Computed values

K2TiBr4I2 (C2/m), (001) surface, 6.2 Å film by MS0 (remark: doubtful: it includes the strain energy of another functional's geometry) -> surface energy 0.1 J/m²
(010)-oriented MgHgZnS3 surface (Imm2, #44), 4.0 Å thick layer by GGA-PBEsol -> surface energy 0.4 J/m²
BaSr2Zn (P4/mmm), (110) surface, 8.4 Å film by MACE-MPA-0 (machine-learned potential) -> surface energy 0.3 J/m²
(11-20)-oriented lanthanum fluorosulfide surface (P-6m2, #187), 12.3 Å thick layer by LDA (remark: doubtful: it includes the strain energy of another functional's geometry) -> surface energy 1.1 J/m²
(100)-oriented TeSe5 surface (C2, #5), 15.8 Å thick layer by rev-vdW-DF2 (remark: doubtful: it includes the strain energy of another functional's geometry) -> surface energy 0.5 J/m²
(100)-oriented Au5Ag4 surface (I4/mmm, #139), 13.0 Å thick layer by HSE (remark: doubtful: it includes the strain energy of another functional's geometry) -> surface energy 1.0 J/m²
(001)-oriented Mg5Pd6Sn surface (P2/m, #10), 6.6 Å thick layer by HSE (remark: doubtful: it includes the strain energy of another functional's geometry) -> surface energy 1.2 J/m²
(110)-oriented NbW3Mo2 surface (Imma, #74), 4.0 Å thick layer by rev-vdW-DF2 (remark: doubtful: it includes the strain energy of another functional's geometry) -> surface energy 3.4 J/m²
Mg2Pb2SnS5 (R-3m), (11-20) surface, 7.9 Å film by GGA-PBEsol -> surface energy 0.4 J/m²
(110)-oriented TiPdNiGa surface (F-43m, #216), 8.5 Å thick layer by GGA-PBEsol -> surface energy 1.7 J/m²
(100)-oriented Pd5Cu2Sb surface (I4/mmm, #139), 4.0 Å thick layer by r²SCAN+SOC (remark: doubtful: it includes the strain energy of another functional's geometry) -> surface energy 1.5 J/m²
(11-20)-oriented PtAu3 surface (R-3m, #166), 8.5 Å thick layer by LDA (remark: doubtful: it includes the strain energy of another functional's geometry) -> surface energy 1.9 J/m²